Computed values

Ag3NiSb3S8 in R-3m by r2SCAN meta-GGA -> sizes of spin moments (with spin-orbit coupling, Ni) 1.45 μB